* rhombohedral GeTe, Ba_Ge defect: DD-RSH-CAM nearest-neighbor Ba-Te distance (charge state 0) 3.24 Å, barium displacement from the lattice site in the 0 charge state 0.25 Å